DFT results

compound & theory & remark & result \\
\hline
Pm-3m YPd3(111) on R-3 CaSnF6(01-12) & r²SCAN+rVV10 & this method failed a lab check: work of separation & work of separation 0.701 J/m² \\
Pnma LaFeO3(100) on Fm-3m CsH(110) & r²SCAN+rVV10 & - & work of separation 0.854 J/m²; shortest distance across 1.79 Å; interface dipole 2.79 eV \\
Fm-3m Pt(111) on Pnma PbBr2(001) & r²SCAN+rVV10 & this method failed a lab check: work of separation & work of separation 0.852 J/m² \\
R-3m KLaTe2(0001) on P21 Te2O5(001) & r²SCAN+rVV10 & - & work of separation 0.310 J/m²; shortest distance across 2.54 Å; interface dipole -2.48 eV \\
Im-3m V(110) on Ibam SiS2(010), fit 3 & r²SCAN+rVV10 & this method failed a lab check: work of separation & work of separation 2.71 J/m² \\
Pm-3m LuMg(100) on Fm-3m Au(100), fit 4 & r²SCAN+rVV10 & - & work of separation 4.45 J/m²; shortest distance across 2.76 Å; contact potential -1.86 eV \\
R-3c LaAlO3(10-14) on P21/m ZrSe3(001) & r²SCAN+rVV10 & - & work of separation 0.398 J/m²; shortest distance across 3.16 Å; interface dipole 0.210 eV \\
C2/m TaAs2(10-1) on Pnma SrCaSn(001) & r²SCAN+rVV10 & this method failed a lab check: work of separation & work of separation 1.55 J/m² \\